Computed values

Q: What does DFT (PBEsol) give for LaIrAs$_2$ in R$\bar{3}$m, rhombohedral?
A: The unit cell dimension a is 4.065 Å, the c-axis length is 16.74 Å, the theoretical density is 10.00 g/cm3 and the average nearest-neighbor distance is 2.651 Å.

Q: What does GLLB-SC give for HfZrPtS$_6$ in P3m1, trigonal ((0001) biaxial strain, ε = +1.5%)?
A: The computed minimum direct band gap is 1.972 eV.

Task: estimate the SG4 result for Au2HgTe2 in Pmmn (remark: doubtful).
Answer: average DOS within approximately ±0.2 eV of the Fermi level 0.386 states/eV per atom

Q: What does DFT (PBEsol) give for ZrTa$_2$TiSi$_2$ in Cm, monoclinic?
A: The softest optical mode frequency at q = 0 (negative if unstable) is 113.3 cm-1, the electron-phonon interaction constant lambda is 0.366 and the mean free path l$_e$ of conduction electrons at 300 K is 5.102 nm.

Task: estimate the r2SCAN+rVV10 result for Fr$_2$KTl$_3$Cl$_6$ in Amm2, orthorhombic (remark: doubtful: this method may have relaxed the cell to another structure than the given one).
Answer: effective mass of electrons 0.67 m0

Q: What does vdW-DF2 give for CaGeF$_6$ in Fm$\bar{3}$m, cubic?
A: The bulk modulus K is 60 GPa.

Task: estimate the DFT (PBEsol) result for NbSi$_3$C$_3$Sn in Pm, monoclinic.
Answer: average DOS within approximately ±0.2 eV of the Fermi level 0.360 states/eV per atom, shear modulus (VRH average) 77.14 GPa, Hill Young's modulus E$_H$ 190.1 GPa, Hill-averaged Poisson ratio 0.232, longitudinal sound speed in the polycrystalline material 6.616 km s⁻¹ and speed of sound (shear waves, polycrystal) 3.906 km s⁻¹

Task: estimate the PET-MAD-S 1.6 (machine-learned potential) result for ordered CuS$_{0.5}$Te$_{0.5}$ in I$\bar{4}$2d, tetragonal.
Answer: enthalpy of formation -0.20 eV atom⁻¹